First-principles data

Within rev-vdW-DF2, the reaction CH2CH2CH2C* → CHCH2CH2C* + H* on Ir(211) (remark: not checked against measurements) is found to have a reaction energy (each species adsorbed separately) of -0.41 eV. the loss of one Cl atom from adsorbed SiCl3 to the Mo(111) surface, leaving SiCl2* and Cl* was studied in r²SCAN+rVV10//rev-vdW-DF2 (remark: not checked against measurements), where its reaction energy (each species adsorbed separately) equals -0.73 eV. Within r²SCAN+rVV10//rev-vdW-DF2, CHNH* → CH* + NH* on Si-terminated NiSi2(111) (remark: not checked against measurements) is found to have a reaction energy (each species adsorbed separately) of 0.81 eV. Within optB88-vdW//rev-vdW-DF2, the reaction AlI3* → AlI2* + I* on Al/Rh-terminated RhAl(110) (remark: this method puts whole depositions too far uphill; a pose with a barely broken bond is lower) is found to have a reaction energy (each species adsorbed separately) of -0.25 eV. The reaction O-H* + Ru(EtCp)2 → O-Ru(EtCp)* + EtCpH (Ru(EtCp)2 = bis(ethylcyclopentadienyl)ruthenium) at a full inhibitor layer of acetic acid (bound by AcOH + OH* → C2H3O2* + H2O; 5.4 per nm²), less one molecule per cell, on a-Al2O3 with a surface OH coverage of 7.2 per nm² (1.11 nm² periodic slab model) was studied in optB88-vdW//r²SCAN+rVV10 (remark: not checked against measurements; one patch of a glass that a learned potential made; the reference layer relaxed to a lower form; the slab has a lower form), where its reaction energy (from the separated reactants to the adsorbed products) equals 0.65 eV and its reaction energy (from the separated reactants to the separated products) equals 1.61 eV. The reaction MoO2Br2 → MoO2Br* + Br* on bare Cu(111) surface (0.88 nm² periodic slab model) was studied in RPBE//r²SCAN+rVV10 (remark: not checked against measurements), where its reaction energy (from the separated reactants to the adsorbed products) equals -0.02 eV. Within optB88-vdW//r²SCAN+rVV10, the reaction O-[C3H9Si]* + Ru(EtCp)2 → O-Ru(EtCp)* + [C3H9Si]EtCp (Ru(EtCp)2 = bis(ethylcyclopentadienyl)ruthenium) at a full inhibitor layer of (dimethylamino)trimethylsilane (bound by SiMe3(NMe2) + H* → SiC3H9* + C2H7N; 2.5 per nm²), less one molecule per cell, on α-cristobalite SiO2(101) with 4.9 single silanols per nm² (1.63 nm² cell) (remark: not checked against measurements; the separated products may be too high) is found to have a reaction energy (from the separated reactants to the separated products) of 3.23 eV. Within RPBE//r²SCAN+rVV10, the reaction GeH2(g) → GeH2* (addition to dangling bonds; the Ge atom bridges the two sites) at the two atoms of one dimer (bare Si and bare Si) on Si(001)-(2×1):H surface, apart from the reacting sites (2.36 nm² simulation cell) (remark: not checked against measurements) is found to have a reaction energy (from the separated reactants to the product) of -2.40 eV. dissociation of adsorbed TiBr2 into TiBr* and Br* on Si-terminated C54 TiSi2(111) was studied in r²SCAN+rVV10//rev-vdW-DF2 (remark: this method puts whole depositions too far uphill), where its reaction energy (each species adsorbed separately) equals 0.17 eV. Within optB88-vdW//r²SCAN+rVV10, the reaction HfCp(OMe)3 → C8H13HfO3* + H* (by C-H scission; HfCp(OMe)3 = (cyclopentadienyl)trimethoxohafnium) at a full inhibitor layer of butanethiol (bound by BuSH → C4H9S* + ½ H2; 5.7 per nm²), less one molecule per cell, on bare Ru(0001) surface (1.57 nm² periodic slab model) (remark: not checked against measurements) is found to have a reaction energy (from the separated reactants to the adsorbed products) of -0.03 eV. Within rev-vdW-DF2, the loss of one Br atom from adsorbed Ti(NH)Br4 to the N/Ti-terminated TiN(100) surface, leaving Ti(NH)Br3* and Br* (remark: this method puts whole depositions too far uphill) is found to have a reaction energy (each species adsorbed separately) of -0.89 eV. Within RPBE//rev-vdW-DF2, H* + MoO(OH)* → H2O* + MoO* on Si-terminated Mo5Si3(110) (remark: this method puts whole depositions too far uphill) is found to have a reaction energy (each species adsorbed separately) of 1.02 eV. Within optB88-vdW//rev-vdW-DF2, the loss of one Cl atom from adsorbed AlHCl to the Al/Co-terminated CoAl(110) surface, leaving AlH* and Cl* (remark: this method puts whole depositions too far uphill) is found to have a reaction energy (each species adsorbed separately) of 0.59 eV. Within optB88-vdW//rev-vdW-DF2, the reaction NHCH2CH2N* → NCH2CH2N* + H* on Al/Ni-terminated NiAl(110) (remark: not checked against measurements) is found to have a reaction energy (each species adsorbed separately) of -0.05 eV. the reaction MoO(NH2)* → Mo(NH)(OH)* on Mo/N-terminated β-Mo2N(001) was studied in optB88-vdW//rev-vdW-DF2 (remark: this method puts whole depositions too far uphill), where its reaction energy (each species adsorbed separately) equals 0.61 eV. the splitting of adsorbed Ta(NH)I into adsorbed Ta(NH) and one iodine adatom on the nitrogen-terminated (10-11) plane of epsilon-phase TaN was studied in rev-vdW-DF2 (remark: this method puts whole depositions too far uphill), where its reaction energy (each species adsorbed separately) equals 0.04 eV. The etch step *NbF4 + *F → NbF5(g) (the Nb is an adatom, and takes F from the terrace) on Nb(110) whose terrace holds 0.8 F atoms per nm² (in-plane supercell area: 1.23 nm2) was studied in r²SCAN+rVV10 (remark: not checked against measurements; its electronic state is in doubt), where its reaction energy (to the adsorbed product in its lowest form found) equals 1.27 eV. Within rev-vdW-DF2 on r²SCAN+rVV10 geometries, the reaction Si-H + H2 → Si-H + H2 of one molecule with one Si-H bond in hydrogenated amorphous silicon, with 10% H (modelled as H12Si108) (lowest found in a search over such bonds) (remark: the same calculation in r2SCAN+rVV10 missed its lab check on reaction energies; a learned potential made the glass; some cells of the glass have a lower form; an exchange, so it measures only a rearrangement of the glass) is found to have a reaction energy (from the free gas and the empty glass, with the by-product removed to the gas, negative if favourable) of 0.00 eV. C2H4* -> 2 CH2* on Si-terminated tetragonal WSi2(112) was studied in RPBE//rev-vdW-DF2 (remark: not checked against measurements; the surface itself rearranges), where its reaction energy (each species adsorbed separately) equals 0.21 eV. cleavage of hydrogen from surface-bound SiH2F, with SiHF and H both staying adsorbed, on Mo3Si(110) terminated by silicon was studied in rev-vdW-DF2 (remark: not checked against measurements), where its reaction energy (each species adsorbed separately) equals 0.12 eV. the reaction Ni(acac)* → Ni(CH3C(O)CHC(CH2)O)* + H* on Ni/Si-terminated NiSi(010) (axes b < a < c) (acac: acetylacetonate) was studied in RPBE//rev-vdW-DF2 (remark: this method puts whole depositions too far uphill), where its reaction energy (each species adsorbed separately) equals -0.44 eV. Within RPBE//rev-vdW-DF2, CH* → C* + H* on Rh(111) (remark: not checked against measurements) is found to have a reaction energy (each species adsorbed separately) of 0.37 eV. Within optB88-vdW//r²SCAN+rVV10, the reaction Hf(NEtMe)4 → C12H31HfN4* + H* (by C-H scission; Hf(NEtMe)4 = tetrakis(ethylmethylamido)hafnium) at a full inhibitor layer of butanal (bound by butanal → C4H7O* + ½ H2; 4.0 per nm²) on bare W(110) surface (1.48 nm² periodic slab model) (remark: not checked against measurements) is found to have a reaction energy (from the separated reactants to the adsorbed products) of 0.78 eV. The reaction [C2F3O2]* + Ru(tmm)(CO)3 → [C2F3O2]Ru(tmm)(CO)2* + CO (Ru(tmm)(CO)3 = tricarbonyl(trimethylenemethane)ruthenium) at a full inhibitor layer of CF3COOH (bound by CF3COOH + NH2* → C2O2F3* + NH3; 3.4 per nm²), less one molecule per cell, on NH2/NH-terminated amorphous Si3N4 (4.3 NH2/nm², 4.3 NH/nm²) (1.16 nm² periodic slab model) was studied in ωB97M-V//r²SCAN+rVV10 (remark: not checked against measurements; its edge-sharing tetrahedra may be unusually reactive; one patch of a glass that a learned potential made; the slab has a lower form), where its reaction energy (from the separated reactants to the adsorbed products) equals 0.73 eV. O transfer from adsorbed MoO2 to the Mo/Si-terminated tetragonal MoSi2(110) surface to give MoO* and O* was studied in r²SCAN+rVV10//rev-vdW-DF2 (remark: this method puts whole depositions too far uphill), where its reaction energy (each species adsorbed separately) equals 0.89 eV. The etch step (*Ge)GeCl3 → *GeCl + GeCl2(g) (GeCl2 leaving; once the site has reacted with 2 Cl2) on mono-Cl-terminated Ge(100)-(2×1) (one Cl bonded to each dimer atom) (in-plane supercell area: 1.28 nm2) was studied in HSE06-D3(BJ)//r²SCAN+rVV10 (remark: not checked against measurements; includes the strain of a crowded layer), where its reaction energy (to the adsorbed products, before desorption) equals -0.08 eV. The reaction Si-N + HBr → Si-Br + H-N of one molecule with one Si-N bond in hydrogenated amorphous silicon nitride (a-SiN:H, 20 at.% H, Si44N62H26 supercell) (lowest of all such bonds tested) was studied in r²SCAN+rVV10 (remark: this method missed its lab check on reaction energies; the glass is a bond-switching model; includes a lasting rearrangement of the glass), where its reaction energy (from the free gas and the empty glass, negative if favourable) equals -1.27 eV. dissociation of adsorbed CO into adsorbed C and O atoms on the Al/Sc-terminated Al3Sc(111) surface was studied in optB88-vdW//rev-vdW-DF2 (remark: not checked against measurements; an adsorbed atom has sunk below the surface), where its reaction energy (each species adsorbed separately) equals -2.59 eV. Within rev-vdW-DF2, the loss of one H atom from adsorbed AlH2I to the Al/Ir-terminated IrAl(110) surface, leaving AlHI* and H* (remark: this method puts whole depositions too far uphill; a bond is so stretched that an adsorbate may be little more than its pieces) is found to have a reaction energy (each species adsorbed separately) of -0.26 eV. The reaction Ge-H* + SiHCl3 → Ge-Cl* + SiH2Cl2 on Si0.5Ge0.5(100)-(2×1), with one H on each dimer atom (1.22 nm² cell) was studied in HSE06-D3(BJ)//r²SCAN+rVV10 (remark: not checked against measurements; one random arrangement of the alloy), where its reaction energy (from the separated reactants to the adsorbed products) equals -0.24 eV, its reaction energy (from the separated reactants to the separated products) equals 0.11 eV and its desorption energy of the gaseous product equals 0.35 eV. Within r²SCAN+rVV10//rev-vdW-DF2, the reaction Ru(CH2C(CH)CH2)(CO)3* → Ru(CO)3* + CH2C(CH)CH2* on Al-terminated RuAl(100) (remark: this method puts whole depositions too far uphill) is found to have a reaction energy (each species adsorbed separately) of -0.66 eV. Within rev-vdW-DF2 on r²SCAN+rVV10 geometries, the reaction Si-CH3 + HCl → Si-Cl + CH4 of one molecule with one Si-CH3 bond in OSG network (SiCOH) of composition Si27C18O45H54 with 1.5 silicon atoms per CH3 group (for one representative 1.84 Å Si–C bond, attacked Si coordinated by 3 O and 1 C, leaving C by 3 H and 1 Si, at 111°, 111° and 111° to the breaking bond) (remark: the same calculation in r2SCAN+rVV10 missed its lab check on reaction energies; the glass is a bond-switching model) is found to have a reaction energy (from the free gas and the empty glass, with the by-product removed to the gas, negative if favourable) of -1.00 eV.